We ran r²SCAN on GdPaRu2 [P4/mmm] and found that its average interband contribution to Im(ε) in the 800–2500 nm range is 38.
When Ir4PdAl5 [P4/mmm] is calculated with r²SCAN, the computed band gap is 0.00 eV.
We ran r2SCAN+U on Bi2FeHfO6 [P21/c] and found that its mean atomic volume is 13.2 A^3/atom.
We ran r²SCAN on Ti5NbIn4 [P4/mmm] and found that its ε2^inter(3 eV) is 15 and its ε2^inter(5 eV) is 10.
When HfTiIn2 [P4/mmm] is calculated with r²SCAN, the volume-normalised absorption cross-section of a small spherical particle in water over 400–700 nm is 14 μm²/μm³ and the volume-normalised absorption cross-section of a small spherical particle in water over 700–1350 nm is 6.1 μm²/μm³.
We ran r²SCAN on Ca3Pd4In7 [C2/m] and found that its bare intraband plasma frequency ħω_p is 4.08 eV, its lowest bare plasma energy over all polarisations is 3.44 eV, its lowest plasmon energy ħω_pl is 11.26 eV, its −Re(ε)/Im(ε) at a wavelength of 633 nm is 0.88, its absorptance averaged over the solar spectrum in the opaque limit is 30 % and its visible light transmittance of a 10 nm film is 29 %.
When Tl6UO6 [R-3] is calculated with r²SCAN, the bulk-to-shear modulus ratio is 2.17, the speed of sound (longitudinal) is 2.13 km/s, the transverse elastic wave velocity vt is 1.14 km/s, the average acoustic velocity is 1.27 km/s, the Debye temperature (ΘD) is 138 K and the minimal lattice thermal conductivity (k_min) is 0.33 W/mK.
When SrAg2InGa [Imm2] is calculated with r²SCAN, the N_4d(EF) of Sr in states/(eV·Sr atom) is 0.51, the N_4d(EF) of Ag in states/(eV·Ag atom) is 0.055, the N_5s(EF) of In in states/(eV·In atom) is 0.055, the N_5p(EF) of In in states/(eV·In atom) is 0.40, the N_4s(EF) of Ga in states/(eV·Ga atom) is 0.045 and the N_4p(EF) of Ga in states/(eV·Ga atom) is 0.60.
When Na2Pb3ZrTe6 [C2/m] is calculated with r2SCAN+rVV10, the zz component of the Na electric-field-gradient tensor in its principal axis system is -0.116 ×10²¹ V/m², the ηQ(Na) is 0.30, the abs(CQ) for Na is 0.291 MHz, the position of the highest-frequency peak in the sodium NQR spectrum is 0.147 MHz, the zz component of the Zr electric-field-gradient tensor in its principal axis system is 3.19 ×10²¹ V/m² and the ηQ(Zr) is 0.06.
We ran r²SCAN on Cu2Ag3Au3 [Immm] and found that its plasma energy is 7.76 eV, its √⟨v_F²⟩ is 11.8 ×10⁵ m/s, its ρλ is 9.97 ×10⁻¹⁶ Ω m², its smallest principal plasma frequency is 7.42 eV, its ωp,max is 8.10 eV and its figure of merit ρλ along the optimal transport axis is 9.32 ×10⁻¹⁶ Ω m².
When CaSn4 [Imma] is calculated with r²SCAN, the ε2^inter(3 eV) is 10 and the ε2^inter(5 eV) is 4.3.
We ran r²SCAN on SrAg2MnS4 [I-42m] and found that its mean Bader atomic volume of silver is 20.2 Å^3, its mean Bader atomic volume of strontium is 18.8 Å^3, its mean Bader atomic volume of manganese is 11.7 Å^3 and its mean Bader atomic volume of sulfur is 25.7 Å^3.